Na4Ce3BiS8 (space group R-3m) by r²SCAN => mean electron effective mass 6.00 m_e
NaAuSnTe2 (space group P2/c), 119Sn Mössbauer spectroscopy by r²SCAN+rVV10 => isomer shift against CaSnO3 or SnO2 (Sn) 2.99 mm/s, quadrupole splitting (Sn) -1.08 mm/s, field gradient Vzz (Sn) 12.9 ×10²¹ V/m², field gradient's asymmetry (Sn) 0.27